Simulation summary

CaPd2P2 (No. 139), after r2SCAN structural relaxation / LAK / ballistic-limit conductance per cross-sectional area, current crossing the (001) plane 0.655 ×10¹⁵ S/m² / ballistic-limit conductance per cross-sectional area, current crossing the (100) plane 0.488 ×10¹⁵ S/m² / ballistic-limit conductance per cross-sectional area, current crossing the (110) plane 0.500 ×10¹⁵ S/m² / ballistic-limit conductance per cross-sectional area, current crossing the (101) plane 0.534 ×10¹⁵ S/m² / ballistic-limit conductance per cross-sectional area, current crossing the (111) plane 0.515 ×10¹⁵ S/m²
NiAs-type CuSn (No. 194), after r2SCAN structural relaxation / PBEsol / ballistic-limit conductance per cross-sectional area, current crossing the (0001) plane 0.821 ×10¹⁵ S/m² / ballistic-limit conductance per cross-sectional area, current crossing the (10-10) plane 0.862 ×10¹⁵ S/m² / ballistic-limit conductance per cross-sectional area, current crossing the (11-20) plane 0.866 ×10¹⁵ S/m² / ballistic-limit conductance per cross-sectional area, current crossing the (10-11) plane 0.833 ×10¹⁵ S/m²